DFT results

DFT-HSE06 run on Cu_Ga with added H near the a-SiO2/a-InGaZnO4 interface, 2.8 Å from interface 1 on the amorphous InGaZnO4 side (remark: one site in one model; includes a wider rearrangement of the stack; not checked against measurements) finished: E_bind (> 0 if bound) relative to interstitial H 6.0 Å into amorphous InGaZnO4, E_F at mid-gap (a-InGaZnO4) = 0.19 eV, binding energy (positive if bound) relative to interstitial H 6.0 Å into the amorphous InGaZnO4, Fermi level at the CBM of amorphous InGaZnO4 = 0.19 eV